Within SevenNet-0 (machine-learned potential), Pb4Te2SSe (Pmmm) (remark: doubtful: the cell and its end members may not have kept one structure) is found to have an energy of mixing from Pb4S3Se and Pb4Te3Se in the Pmmm structure of 39.77 meV/atom.